Simulation summary

When In3N2P (Cmc2_1) is calculated with hybrid DFT (HSE06), the average electron effective mass is 0.08 m0.
When hexachlorobenzene (C6Cl6) (biaxial ε_∥ = -0.5%, (100) plane) is calculated with HSE06+D3 (remark: doubtful), the harmonic mean of the directional hole effective masses is 3.451 m0.
When L12 Pd3Ti (biaxial ε_∥ = -1%, (111) plane) is calculated with AM05, the electronic density of states near the Fermi level (within about 0.2 eV) is 0.584 states/eV per atom and the average Fermi velocity is 2.021 10⁵ m/s.
We ran DFT (PBEsol) on AgAuSn4 (I-4m2) and found that its theoretical energy band gap is 0.0 eV.
We ran DD-r²SCANH on 1T-platinum disulfide (shear strain of +6.75% between the [11-20] and [0001] directions) and found that its theoretical minimum direct energy gap is 1.257 eV.
We ran hybrid DFT (HSE06) on ordered Sr1.5Ca2.5NiS6 (R32) (biaxial ε_∥ = -2.4%, (11-20) plane) and found that its theoretical minimum direct energy gap is 0.919 eV.
We ran DFT (r2SCAN) on AuNi8PdSn2 (P-1) (P = 2.5 GPa) and found that its electronic density of states near the Fermi level (within about 0.4 eV) is 1.237 states/eV per atom.
When Zr4C2SbS (P-6m2) is calculated with SevenNet-l3i5 (machine-learned potential), the elastic stiffness c44 is 60.60 GPa, the ν_H is 0.322, the polycrystalline longitudinal sound velocity is 5.841 km s⁻¹, the transverse acoustic velocity v_T in polycrystalline form is 2.994 km s⁻¹ and the θ_D from elastic constants is 388.4 K.
When Y6NiGe2 (P-62m) (-1% biaxial strain in the (10-10) plane) is calculated with HISS, the theoretical energy band gap is 0.0 eV.
We ran HSE12 on Au2Cu2In3 (C2/m) and found that its theoretical energy band gap is 0.0 eV.
When ordered Mo0.5W0.5Co2Ni (Cmmm) (biaxial ε_∥ = +1.2%, (010) plane) is calculated with EAM (force field) (remark: doubtful: it relaxed to a cell whose proportions differ from the given one's by over 8%), the energy relative to the unstrained structure is 1.413 meV atom⁻¹ and the half-trace of the in-plane stress tensor (compression negative) is 1.417 GPa.
When Cs4KCuO2S (P4/mmm) is calculated with DFT (r2SCAN), the mean atomic volume is 34 Å³/atom.